Computed values

Compound & Symmetry & System & Theory & Remark & Result \\
\hline
amorphous Al$_{2}$O$_{3}$ with no adsorbates or capping groups & - & etch step *OH + *OH → *O + H2O(g) (H2O forming from OH and a neighbouring OH; once the site has reacted with 2 HCl), at a site with one O that starts bonded to H at 0.97, Al at 1.85, Al at 1.88 and Al at 2.40 Å, whose 0.97 Å bond breaks, 1.11 nm² cell & HSE06-D3(BJ)//r²SCAN+rVV10 & not checked against measurements; includes a rearrangement after desorption; one patch of a glass that a learned potential made & desorption energy of the gaseous product 0.70 eV \\
SiO$_{2}$/4H-SiC(1$\bar{1}$00) & - & C atom (bonded to 1 C at 1.29 Å and 2 Si at 1.84 to 1.86 Å; bonded to the added C; 0.7 Å into the amorphous SiO2 from the interface) at interstitial C (charge +2; 1.6 Å into the amorphous SiO2 from the interface) in a stack & HSE06 & one small model of the interface; includes a wider rearrangement of the stack; atoms move off their sites & intrinsic-atomic-orbital (IAO) charge of C (ground state) -0.85 e \\
pristine Pt(111) & - & ordered monolayer of the phosphonic acid C12H27O3P (R-PO(OH)2 → RPO3H* + ½ H2, R = dodecyl) & rev-vdW-DF2 & not checked against measurements; a small difference, which magnifies errors & reaction energy per added molecule (on going from 3.75 to 4.28 per nm², negative if favourable) -1.1 eV \\
elementary step SiH$_{2}$I$_{2}$* → SiH$_{2}$I* + I* on the I-precovered (6.1 per nm²) Si-terminated NiSi$_{2}$(111) surface & - & 1.15 nm² cell & optB88-vdW//rev-vdW-DF2 & the same calculation in rev-vdW-DF2 missed its lab check on clean surfaces' barriers & activation barrier from the adsorbed reactant 0.87 eV; reverse activation barrier from the separately adsorbed products 0.72 eV; energy of the transition state relative to the gas-phase reactant 0.20 eV \\
MoCl5 adsorbed on bare hexagonal La2O3(0001) & - & coverage 0.83 per nm², intact & r²SCAN+rVV10 & - & shortest bond from adsorbate Cl to surface La 3.09 Å; shortest bond from adsorbate Mo to surface O 1.79 Å; largest change in Mo-Cl bond length on adsorption 0.264 Å \\
Si vacancy near the SiO$_{2}$/Si$_{0.75}$Ge$_{0.25}$(001) interface (Si$_{0.75}$Ge$_{0.25}$ strained to Si) & - & 3.5 Å into the Si0.75Ge0.25 from interface 1, at a site bonded to 1 Ge + 3 Si & r2SCAN & one site in one model; one charge is only metastable; the defect moves or rebonds away from this site; a nearby site is lower; a lower state of another sort isn't counted; the same calculation in HSE06 missed its lab check & transition level above valence band of Si0.75Ge0.25 (+2/+1) -0.09 eV \\
wurtzite AlN & - & substitutional Os on the Al site (Os$_{\mathrm{Al}}$), net spin 0 μB at charge +1 and 1 μB at charge 0 & HSE06 & from an extrapolated curve; such barriers missed their lab check, and real ones can be far lower & classical capture barrier from the configuration-coordinate curves (electron capture at charge +1) 0.99 eV \\
β-Si3N4(0001) with 6.0 NH2 and 6.0 NH per nm² & - & reaction N-H* + B(OMe)3 → N-B(OMe)2* + MeOH (first ligand exchange), 1.50 nm² cell & transition-state theory on rev-vdW-DF2//r²SCAN+rVV10 & r2SCAN+rVV10 missed its lab check on barriers & log10 of the rate constant of crossing the barrier in s⁻¹ (from the adsorbed state, 100 °C) -2.1; log10 of the rate constant of crossing the barrier in s⁻¹ (from the adsorbed state, 200 °C) 0.8; log10 of the rate constant of crossing the barrier in s⁻¹ (from the adsorbed state, 300 °C) 2.7; log10 of the rate constant of crossing the barrier in s⁻¹ (from the adsorbed state, 400 °C) 4.0 \\
the aqueous oxidation of the Ge-H bond of Ge(GeH3)2(OH)-H (a cluster model of germanium) by H2O2 & - & 3 further explicit waters, etchant at 1 mol/L, an alternative to the lowest path found, multistep oxidation & ωB97M-V/SMD//B3LYP-D4 & this method missed its lab check; ωB97M-V's barriers for Ge and SiGe are far above those from measured etch rates & Gibbs energy barrier at 25 °C (largest rise from the reactants or any minimum reached first) 157.5 kJ/mol \\
O vacancy near the interface of HfO$_{2}$/SiO$_{2}$ on the (110) surface of Si & - & 0.1 Å into the amorphous HfO2 from interface 2, the first interface of SiO2 with HfO2, at a site bonded to 2 Hf + 1 Si & HISS & one site in one model; shallow levels aren't counted; a nearby site is lower; a lower state of another sort isn't counted; a lower structure may be missing & stable charge with the Fermi level at the VBM of Si 2 e; stable charge with the Fermi level at the CBM of Si 0.00 e \\
titanium silicide TiSi$_{2}$ & Cmcm, no. 63 & Zr diffusion by exchange with a vacancy, on Ti's site, paired with a vacancy of Ti, axes a < c < b, rich limits set by the pure elements or spontaneous vacancies, ignoring other compounds & optB86b-vdW on r²SCAN geometries & the same calculation in r2SCAN missed its lab check; an upper bound; diffusion in real samples may be far faster & activation energy of diffusion with equilibrium vacancies (Ti-rich) 8.09 eV; activation energy of diffusion with equilibrium vacancies (Si-rich) 6.39 eV \\
reaction SiCl* + H* → HCl* + Si* on Ni/Si-terminated NiSi(010) (axes b < a < c) & - & - & RPBE//rev-vdW-DF2 & only an estimate, as no saddle converged & activation barrier from the separately adsorbed reactants 1.62 eV \\
one adsorbed Re atom on the bare (100) surface of TaC & - & - & transition-state theory on RPBE with r²SCAN+rVV10's prefactor & the same calculation in r2SCAN+rVV10 missed its lab check on barriers; functionals disagree on its spin & rate per path of hopping in the easiest direction (25 °C) 2.6e+06 s⁻¹; rate per path of hopping in the easiest direction (100 °C) 3.2e+07 s⁻¹; rate per path of hopping in the easiest direction (250 °C) 5.5e+08 s⁻¹; rate per path of hopping in the easiest direction (400 °C) 2.7e+09 s⁻¹ \\
amorphous In-Ga-O with In:Ga = 1:2 & - & O atom (bonded to 3 In and 1 Ga; 2.97 Å from the defect) at an O vacancy holding one H (charge -1; as H on metal; the missing O was bonded to 2 Ga; nearest metals Ga at 1.4 Å, Ga at 1.7 Å, Ga at 2.6 Å, In at 2.9 Å and In at 3.5 Å) & LAK on r²SCAN geometries & such values missed their lab check; a learned potential made the glass; metals trap two of the electrons, and in HSE06 such forms are almost never as stable as charge +1 & quadrupole coupling C_Q of ¹⁷O 1.37 MHz \\
Cu$_{2}$Al$_{3}$ intermetallic & P$\bar{3}$m1, no. 164 & free-standing [10$\bar{1}$0] NW (diameter 0.74 nm), 21 atoms per repeat, as Al13Cu8, 300 K, current along the wire & RPBE on rescaled r²SCAN geometries & not checked against measurements; partly reconstructed from the ideal cut & ballistic conductance (Fermi level shifted by -0.2 eV) 2.62 G₀; ballistic conductance (Fermi level shifted by -0.1 eV) 3.75 G₀; ballistic conductance (Fermi level shifted by +0.1 eV) 2.19 G₀; ballistic conductance (Fermi level shifted by +0.2 eV) 2.58 G₀ \\
a free-standing (100) film of 6 cation layers cut from rutile (P42/mnm) SnO2 & - & 2×1 cell, with 2 × (O replaced by 2 F) on each face per 30 Å² cell & r²SCAN+rVV10 & not checked against measurements & spacing between cation layers 1 and 2 (counted from the surface, mean of both faces) 2.338 Å; spacing between cation layers 2 and 3 (counted from the surface, mean of both faces) 2.370 Å; spacing between cation layers 3 and 4 (counted from the surface, mean of both faces) 2.371 Å \\
Hf-N scission by HF at an oxidized Hf nitride surface (aqueous, cluster model Hf(OH)$_{3}$-NHHf(OH)$_{3}$) & - & 3 further explicit waters, etchant at 1 mol/L, a path on which the metal first binds the new group & ωB97M-V/SMD//B3LYP-D4 & this method missed its lab check; includes the metal's uptake of water; the metal may hold too few waters; forms with a further bridge, which can be much lower, were left out & Gibbs energy of the intermediate relative to the separated reactants (with the bond whole and a new group other than water on the metal, 25 °C) -219.7 kJ/mol \\
step SiCl$_{3}$OH* → SiCl$_{3}$* + OH* on the tetragonal polymorph of MoSi$_{2}$, (110) facet, Mo/Si-terminated & - & - & rev-vdW-DF2 & - & O-Si distance in the transition state (breaking bond) 2.98 Å; magnitude of the transition state's imaginary frequency (rigid slab) 79 cm-1; net Bader charge on the adsorbate in the transition state -1.33 e; zero-point correction to the forward barrier -0.01 eV \\
InGaZnO4 (R3m) with V on 11.1% of the In sites (1.4×10²¹ cm⁻³) & - & crystal with Ga and Zn in separate layers, periodic array of neutral dopants, at the undoped r2SCAN lattice, site symmetry m, no spin-orbit coupling & TASK on r²SCAN geometries & not checked against measurements; another form is close in energy, and other methods may prefer it; the relaxation didn't fully converge & mean energy of the lowest minority-spin V d level in the conduction band (above the valence band edge) 4.50 eV; bottom of the lowest minority-spin V d level in the conduction band (above the valence band edge) 4.40 eV; top of the lowest minority-spin V d level in the conduction band (above the valence band edge) 4.57 eV; filling of the lowest minority-spin V d level in the conduction band 0.0 %; share on V of the lowest minority-spin V d level in the conduction band 76 % \\
SiO2 & P3121 & (0001) surface, α-quartz structure, 16.2 Å slab, cut between atomic planes 0.54 Å apart, with O outermost on both sides, reconstructed in a cell of 4.91 × 8.51 Å, for the O atom 0.28 Å below the outermost atom & r2SCAN & the slab may have begun to change phase, so it may depend on the thickness; the clean faces are a reconstruction, which may need heat to form; may depend on the slab's thickness & Bader charge -1.62 e; shortest O-Si distance 1.61 Å \\
(0001)-oriented 4H-SiC surface bearing one H per top Si atom & - & recoil ejection of C from the surface, kick 50° from the outward normal at a random open azimuth to the C atom, which has 4 C-Si bonds to the surface and lies 2.10 Å below the highest atom, 0.98 nm² cell at 0 K, one trajectory after a recoil of 21.06 eV & r²SCAN molecular dynamics & - & kinetic energy of the C along the normal (at 47.19 fs) 1.90 eV; kinetic energy of the C along the normal (at 56.82 fs) 1.42 eV; kinetic energy of the C along the normal (at 68.33 fs) 1.03 eV; kinetic energy of the C along the normal (at 80.17 fs) 0.93 eV \\
Ni & Fm$\bar{3}$m, no. 225 & in tension along [211], other stresses relaxed & RPBE & the same calculation in PBEsol missed its lab check; in PBEsol an instability sets in before the peak & ideal tensile strength (first peak of the true stress) 21.4 GPa \\
perovskite SrZrO$_{3}$:Ga,F (1 Ga_Zr + 1 F_O per 8 f.u.) & - & lowest arrangement found, stress-free, space group P1, pseudocubic axes a ≤ b ≤ c, single domain at 0 K and fixed strain & r²SCAN+rVV10 with PBEsol's Born charges and ε∞ & this method missed its lab check; the cell is polar, so this may be a frozen ferroelectric's response & mean static permittivity 31.2; static permittivity along a 29.7; static permittivity along b 29.6; static permittivity along c 34.3 \\
a-In–Ga–Zn–O with cation ratio In:Ga:Zn = 1:3:6 & - & O atom (bonded to 1 In and 3 Zn; 3.37 Å from the defect) at an O vacancy holding one H (charge -1; as H on metal; the missing O was bonded to 1 Ga and 3 Zn; nearest metals Zn at 1.5 Å, Ga at 1.7 Å, Zn at 2.0 Å, Zn at 2.3 Å and Ga at 3.5 Å) & LAK on r²SCAN geometries & such values missed their lab check; a learned potential made the glass; metals trap two of the electrons, and in HSE06 such forms are almost never as stable as charge +1 & quadrupole coupling C_Q of ¹⁷O 1.40 MHz \\
bimolecular oxidative-addition reaction between W(CO)$_{5}$(g) and PH$_{3}$(g) producing WH(PH$_{2}$)(CO)$_{5}$(g) & - & - & PW6B95-D3(BJ) on a saddle from the learned potential OrbMol-v2 & not checked against measurements; DFT didn't confirm this saddle & transition-state electronic energy relative to the separated reactants (singlet path, step 2 of 2) -21.9 kJ/mol \\
gas-phase dissociation NbPhCl4 → NbPhCl3 + Cl & - & - & ωB97M-V//ωB97X-D3(BJ) & not checked against measurements & bond dissociation energy at 0 K 2.99 eV \\
HfZrO4 & Pc & Sr on Hf's site next to Sr on Hf's site, polar orthorhombic phase, Hf and Zr in alternate (001) planes, charge -2, atom: Sr with 8 O at 2.23 to 2.73 Å, part of the defect & r²SCAN ΔSCF & such values missed their lab check, which had only other elements & core-level Sr 3d binding-energy shift (relative to Sr on Hf's site at charge -2) 0.08 eV; initial-state part of the Sr 3d shift (relative to Sr on Hf's site at charge -2) 0.09 eV; final-state (screening) part of the Sr 3d shift (relative to Sr on Hf's site at charge -2) -0.01 eV \\
sinoite (Si$_{2}$N$_{2}$O) & - & N-on-O antisite defect (N$_{\mathrm{O}}$), net spin 2 μB at charge +1 and 1 μB at charge 0, in a metastable form at charge 0 & HISS & such values missed their lab check & vertical emission energy if radiative (electron capture at charge +1) 5.47 eV; vertical photoionization energy (hole release from charge +1) 1.96 eV \\
rhodium silicide RhSi & Pnma, no. 62 & Os diffusion by exchange with a vacancy, on Rh's site, paired with a vacancy of Rh, axes b < a < c & RPBE on r²SCAN geometries & not checked against measurements & solute-vacancy binding energy (positive if they attract) 0.20 eV \\
alpha-quartz GeO$_{2}$ & P3$_{1}$21, no. 152 & substitutional Ir on the Ge site (Ir$_{\mathrm{Ge}}$) & HSE06 & this charge state isn't settled & distance from the Ir atom to its nearest neighbour, O (charge +2) 1.67 Å; displacement of the Ir atom from the lattice site (charge +2) 0.30 Å; distance from the Ir atom to its nearest neighbour, O (charge +1) 1.77 Å; displacement of the Ir atom from the lattice site (charge +1) 0.30 Å; distance from the Ir atom to its nearest neighbour, O (charge 0) 1.85 Å; displacement of the Ir atom from the lattice site (charge 0) 0.22 Å \\
interstitial O in non-crystalline In-Zn oxide of metal ratio In:Zn = 1:5 & - & at a site where it rests at charge 0 as a peroxide ion, with O bonded to In at 2.16 Å, In at 2.21 Å, and O bonded to Zn at 1.97 Å, Zn at 2.00 Å & DD-PBE0 & a learned potential made the glass; not checked against measurements, and a related check on crystals missed; one site in one model; includes a lasting rearrangement of the glass & transition level below conduction band (0/-2) 1.22 eV \\
reaction 4 Al(CH3CH(CH2)CH3)3(g) + ZrCpCl3(g) → ZrAl3(s) + AlCl3(g) + 8/3 CH3CH(CH3)CH3(g) + 28/3 CH3C(CH2)CH3(g) + 5/3 CH3CCH(g) + 5/2 H2(g) & - & - & RPBE//rev-vdW-DF2 & this method missed its lab check, putting depositions too far uphill & electronic reaction energy 4.27 eV; reaction free energy with each gas at 1 bar (200 °C) -5.62 eV; reaction free energy with each gas at 1 bar (300 °C) -7.45 eV; reaction free energy with each gas at 1 bar (400 °C) -9.27 eV \\